First-principles data

Task: estimate the PBEsol result for Ta$_4$AlGe [I422, #97].
Answer: formation enthalpy -0.27 eV atom⁻¹

Q: What does HSE06 give for Au$_8$In$_2$Bi [P-1, #2] (remark: doubtful: it includes the strain energy of another functional's geometry)?
A: The formation enthalpy is -0.07 eV atom⁻¹.

Q: What does SCAN give for PtNiAl$_2$ [P4/mmm, #123] (remark: doubtful: it includes the strain energy of another functional's geometry)?
A: The formation enthalpy is -0.97 eV atom⁻¹.

Q: What does MACE-MPA-0 (machine-learned potential) give for RhAg7 [Fm-3m]?
A: The formation enthalpy is 0.08 eV atom⁻¹.

Task: estimate the HSE06 result for CaNi4In2Sn [R-3m].
Answer: formation enthalpy -0.18 eV atom⁻¹

Task: estimate the r²SCAN result for Zr$_2$Ni$_3$ [Cmce, #64].
Answer: formation enthalpy -0.38 eV atom⁻¹

Q: What does HSE06 give for Co$_5$Ni$_3$ [I-4m2, #119] (remark: doubtful: it includes the strain energy of another functional's geometry)?
A: The formation enthalpy is -0.05 eV atom⁻¹.

Task: estimate the r²SCAN result for Be$_6$CdHgSe$_8$ [F-43m, #216].
Answer: formation enthalpy -0.74 eV atom⁻¹

Task: estimate the PBEsol result for CaLu$_3$Se$_4$ [Cmmm, #65].
Answer: formation enthalpy -1.72 eV atom⁻¹

Task: estimate the LDA result for Ga$_2$Al$_2$B$_3$Sb$_7$ [R3m, #160] (remark: doubtful: it includes the strain energy of another functional's geometry).
Answer: formation enthalpy 0.24 eV atom⁻¹

Task: estimate the PBEsol result for MgSiS3 [C2/c].
Answer: formation enthalpy -0.95 eV atom⁻¹

Q: What does LDA give for TaGeSb [P4/nmm] (remark: doubtful: it includes the strain energy of another functional's geometry)?
A: The formation enthalpy is -0.27 eV atom⁻¹.

Q: What does r²SCAN give for Ti$_6$Sn$_2$As [P-62m, #189]?
A: The formation enthalpy is -0.58 eV atom⁻¹.

Q: What does r²SCAN give for NbCoNiCu [Pmmm, #47]?
A: The formation enthalpy is 0.05 eV atom⁻¹.

Task: estimate the SevenNet-0 (machine-learned potential) result for Nb10FeCo [I4/mmm].
Answer: formation enthalpy 0.00 eV atom⁻¹

Task: estimate the r2SCAN+rVV10 result for CSe$_2$ [P4$_2$/mnm, #136] (started as P42/mnm) (remark: doubtful: it includes the strain energy of another functional's geometry).
Answer: formation enthalpy 0.71 eV atom⁻¹